First-principles data

OH-terminated α-cristobalite SiO2(101) with 4.9 OH nm⁻² as single silanols, reaction Ge-O-H* + SiH3(NiPr2) → Ge-O-SiH3* + HNiPr2 (next cycle's ligand exchange; following O-H* + GeCl4 → O-GeCl3* + HCl and then O-GeCl3* + H2O → O-GeCl2(OH)* + HCl and then O-GeCl2(OH)* + H2O → O-GeCl(OH)2* + HCl and then O-GeCl(OH)2* + H2O → O-Ge(OH)3* + HCl; the grafted Ge is bonded to one O of the surface), in-plane supercell area of 1.63 nm²; r2SCAN+rVV10 (remark: this method missed its lab check on barriers; a higher saddle may lie on the way; the saddle covers only a later part of the step); forward barrier relative to the initial state of the path 0.24 eV; energy of the activated complex with the isolated reactants taken as zero -0.70 eV; effective activation barrier E_eff (maximum height of any state above any preceding state, desorption included) 0.67 eV